First-principles data

r²SCAN+SOC run on Ti6Ga2Se (space group Fm-3m, #225) finished: V/N = 17.7 Å^3/atom
LDA run on Hf2ZrTiSe8, sulfur atom occupying a selenium lattice site (site 2 of 4) in a sheet, 1 in 16 (remark: doubtful: it includes the strain energy of another functional's geometry) finished: substitution energy = -0.59 eV
SOGGA11-X run on BaSr3S2H4 (space group Cm, #8) (remark: doubtful: it includes the strain energy of another functional's geometry) finished: ΔE_mix vs. P-3m1 Ba2SH2 and P-3m1 Sr2SH2 = 12.89 meV per atom
SevenNet-0 (machine-learned potential) run on Cd4S3Se (space group Pm), neutral Cd vacancy (site 4 of 4), 32-atom cell, from the pure elements finished: defect formation energy = 3.11 eV
PBEsol run on Ba2Mg4GaSn3 (space group C222, #21), cadmium atom occupying a magnesium lattice site (site 2 of 3), 1 in 12 finished: electronic density of states near the Fermi level (within about 0.4 eV) = 0.349 states/eV per atom
r2SCAN run on NbIrB3 (space group Cmcm), (001) surface, 7.9 Å film finished: surface energy = 2.55 J/m2
PBEsol run on Rb2WClBr5 (space group I4mm, #107), neutral tungsten-site vacancy, 36-atom cell, from the pure elements (remark: doubtful: a missing or small moment may come from starting with too little spin, or none) finished: defect formation energy = 1.94 eV
GW (G₀W₀@r²SCAN) run on TeSeO4 (space group Pmc2_1, #26) finished: theoretical bandgap = 5.05 eV
r²SCAN+rVV10 run on Sr2Ru3O8 (space group C2/m), neutral Sr vacancy, 26-atom cell finished: highest spin moment of any atom = 1.454 Bohr magnetons
PET-MAD-S 1.6 (machine-learned potential) run on FrNa2SbS4 (space group I-42m) (remark: without LO-TO splitting) finished: maximum zone-center phonon frequency (no LO-TO splitting) = 363 cm^-1
BEEF-vdW run on Zr2ZnIn (space group I4/mmm), (100) surface, 6.5 Å film (remark: doubtful: it includes the strain energy of another functional's geometry) finished: surface energy = 1.44 J/m2
HSE06 run on Ti2Pt3 (space group Cmcm, #63), (010) slab, 4.7 Å film (remark: doubtful) finished: work function Φ = 4.57 eV